Crystal; Symmetry; Theory; Result
orthorhombic calcium orthostannate; Imma; DFT-r2SCAN; "electron effective mass along a 0.33 mₑ; conduction-band effective mass along c 0.39 mₑ; electron effective mass along [010] 0.47 mₑ"
RbCr5S8; C2/m; DFT-r2SCAN; "effective mass mn* for electrons 24° away from [101] 0.52 mₑ; electron effective mass along [010] 5.8 mₑ; effective mass mn* for electrons 16° away from [10−1] 31 mₑ"